{"formula": "film of InGaO₃(0001) on Bi₂O₂Te(112)", "xc": "r²SCAN+rVV10", "work of separation [J/m²]": 1.01, "minimum distance across the interface d_min [Å]": 1.87, "interface dipole barrier [eV]": 0.265}
{"formula": "film of Al(111) on Al₂Ge₂O₇(11-1), lattice match 2", "xc": "r²SCAN+rVV10", "remark": "this method failed a lab check: work of separation", "work of separation [J/m²]": 1.01}